r²SCAN predicts that polar orthorhombic ZrO$_2$ (space group 29) with cation-site In at 6.25% and compensating O vacancies on 1.56% of the O sublattice ((111) film, ε$_{xx}$ = ε$_{yy}$ = +2%, single SQS cell (Zr$_{30}$In$_2$O$_{63}$), lowest unconstrained switching pathway found, 32 f.u. switched) (remark: not checked against measurements; its saddle is one of uniform reversal) has a polarization switching barrier of 13.9 meV per formula unit.